Simulation summary

When a neutral Rh vacancy in B2 FeRh (Pm-3m) (Rh-rich) is calculated with r2SCAN meta-GGA, the formation energy is 1.7 eV.
We ran r2SCAN+rVV10 on a neutral vacant Te site (VTe) in Ba₉Hg₂Te₉ (I4/mmm, no. 139) (Te-rich) and found that its formation energy is 3.5 eV.
When NaLa₃Zn₄Sn₄ (P6̄m2, no. 187) is calculated with GGA-PBEsol, the net magnetization is 0.0 Bohr magnetons per atom.
We ran r2SCAN meta-GGA on Zn2SiO4 (Pbca) and found that its theoretical density is 4.59 g cm⁻³, its formation energy ΔEcp relative to the most competing phases is 45 meV per atom and its cohesion energy is 4.93 eV/atom. Measurements on Zn2SiO4 (willemite, R-3) find a density of 3.9 g/cm³.
We ran r2SCAN+U+rVV10 on Rb2La2Ti3O10 (I4/mmm) and found that its cell volume per atom is 14 A^3/atom.
We ran r2SCAN meta-GGA on Y₂NH₃ (Pn3̄m, no. 224) and found that its compression modulus is 105 GPa.
We ran r2SCAN meta-GGA on TiAlSn (P4/nmm) and found that its cell volume per atom is 19 A^3/atom.
When LaPt₄Hg (F4̄3m, no. 216) is calculated with r2SCAN meta-GGA, the formation energy per atom is -0.9 eV/atom.
We ran r2SCAN meta-GGA on a (011̄2)-oriented LaAgO₂ surface (R3̄m, no. 166) (remark: on (01−12), O next to La, H to O) and found that its EFS(H₂O dissociation, adjacent fragments, r²SCAN) is -0.70 eV.
When SiO₂ (Ia3̄d, no. 230) is calculated with r2SCAN meta-GGA, the theoretical density is 1.93 g cm⁻³, the formation energy ΔEcp relative to the most competing phases is 22 meV per atom and the cohesion energy is 6.45 eV/atom. When SiO2 (hexagonal quartz-like) is measured, the density is 2.65 g/cm³. When SiO2 (phase not stated) is measured, the cohesive energy is 424 kcal/mol.
When Li₂SrBr₄ (P1̄, no. 2) is calculated with r2SCAN meta-GGA, the cell volume per atom is 29 A^3/atom.
We ran r2SCAN+rVV10 on ScSbS₃ (P2₁/m, no. 11) and found that its theoretical density is 3.76 g cm⁻³, its formation energy ΔEcp relative to the most competing phases is 48 meV per atom and its cohesion energy is 4.47 eV/atom.
When a (011̄2)-oriented MgSnF₆ surface (R3̄, no. 148) (against: CdTe) is calculated with band alignment (HSE06, as a correction to r2SCAN+rVV10), the HSE06 conduction band offset relative to CdTe for the most stable surface is -0.92 eV, the Ev(CdTe) − Ev (HSE06, lowest-energy facet) is 6.85 eV and the minimum band offset relative to CdTe (HSE06) is -0.92 eV.
We ran HSEsol on LaAlF₆ (R3̄m, no. 166) and found that its net magnetization is 0.0 Bohr magnetons per atom.
When Mn₃Pd₂ (Cmcm, no. 63) is calculated with r2SCAN+rVV10, the theoretical density is 8.59 g cm⁻³, the formation energy ΔEcp relative to the most competing phases is 43 meV per atom, the cohesion energy is 4.25 eV/atom and the electronic DOS g(EF) is 0.38 per eV per atom.
When As2SeS2 (P21/c) is calculated with HISS, the calculated bandgap energy Eg from HISS is 2.12 eV and the calculated Eg^dir − Eg (HISS) is 0.10 eV. When As2SeS2 (amorphous) is measured, the optical gap is 1.79 eV (298 K, glass; edge at 15% transmission, 0.178 cm thick (absorption about 8 cm-1), optical transmission).